With r2SCAN with HSE06 band edges, we obtain for a ScNiSi/ZnO (0001) stack (remark: this method failed its lab check) an n-type barrier height of -0.24 eV and a p-type barrier height of 2.74 eV.
With r2SCAN with HSE06 band edges, we obtain for an Yb/O-terminated diamond (110) stack (remark: this method failed its lab check) an n-type barrier height of 3.62 eV and a p-type barrier height of 1.68 eV.
Calculations on Ti2AlC (0001) on a ZnSnP2 (110) substrate with r2SCAN+rVV10 with HSE06 band edges (remark: this method failed a lab check: a barrier's change between two metals on one substrate) yield an n-type barrier height of 0.72 eV and a p-type barrier height of 1.00 eV.
Calculations on Hf5Al3N (10-10) on a ZnGa2O4 (110) substrate with r2SCAN+rVV10 with HSE06 band edges (remark: this method failed a lab check: a barrier's change between two metals on one substrate) yield an n-type barrier height of 0.09 eV and a p-type barrier height of 4.33 eV.
Calculations on ZrNi2Si2 on 4H-SiC(0001) with r2SCAN with HSE06 band edges (remark: this method failed its lab check) yield an n-type barrier height of 1.96 eV and a p-type barrier height of 1.17 eV.
With r2SCAN+rVV10 with HSE06 band edges, we obtain for ML MoSSe (Se side down) on a WSi2 (110) electrode (remark: this method failed a lab check: a barrier's change between two contacts, against spectra) an n-type barrier height of 0.699 eV and a p-type barrier height of 1.249 eV.
Calculations on ScRu on In2AsP(110) with r2SCAN with HSE06 band edges (remark: this method failed its lab check) yield an n-type barrier height of -0.15 eV and a p-type barrier height of 0.90 eV.
Calculations on TiSi (110) on an Ag2BaSnSe4 (001) substrate with r2SCAN+rVV10 with HSE06 band edges (remark: this method failed a lab check: a barrier's change between two metals on one substrate) yield an n-type barrier height of 0.87 eV and a p-type barrier height of 0.00 eV.
With r2SCAN with HSE06 band edges, we obtain for a W/H-terminated diamond (001) stack (remark: this method failed its lab check) an n-type barrier height of 4.52 eV and a p-type barrier height of 0.78 eV.
With r2SCAN with HSE06 band edges, we obtain for a TiSi/GaP (110) stack (remark: this method failed a lab check: a barrier's change between two contacts on one III–V crystal; this method failed a lab check: a barrier's change between two nitrides or other such compounds on Si or Ge) an n-type barrier height of 1.00 eV and a p-type barrier height of 1.23 eV.
Calculations on amorphous Ti0.6Ca0.4O1.6 on 4H-SiC with r2SCAN with hybrid band edges (remark: a learned potential made the glass; this method failed a lab check: barrier for electrons) yield a conduction band offset (Ti0.6Ca0.4O1.6 relative to 4H-SiC) of -0.069 eV.
Calculations on RuAl (110) on an Ag2O3 (010) substrate with r2SCAN+rVV10 with HSE06 band edges (remark: this method failed a lab check: a barrier's change between two metals on one substrate) yield an n-type barrier height of 0.26 eV and a p-type barrier height of 1.44 eV.
With r2SCAN+rVV10 with HSE06 band edges, we obtain for Cu6Sn5 (110) on a Ga2Te5 (101) substrate (remark: this method failed a lab check: a barrier's change between two metals on one substrate) an n-type barrier height of 0.68 eV and a p-type barrier height of 0.81 eV.
With HSE06, we obtain for Co substituting for Ni at the NiGe(101)/Ge(111) interface (areal density 1.79 × 10¹⁴ cm⁻²) (remark: an idealized interface; the same calculation in r2SCAN failed its lab check) an n-type Schottky barrier Φ_Bn of 0.49 eV and a Φ_Bp of 0.26 eV.
Calculations on an In/H-terminated diamond (001) stack with r2SCAN with HSE06 band edges (remark: this method failed its lab check) yield an n-type barrier height of 4.89 eV and a p-type barrier height of 0.41 eV.
With r2SCAN with HSE06 band edges, we obtain for an Au/InAs (110) stack (remark: this method failed a lab check: a barrier's change between two contacts on one III–V crystal; this method failed a lab check: a barrier's change between two nitrides or other such compounds on Si or Ge) an n-type barrier height of -0.25 eV and a p-type barrier height of 0.50 eV. In experiments on Au on InAs, the Schottky barrier for holes is 0.47 eV (interface Fermi level relative to valence band maximum).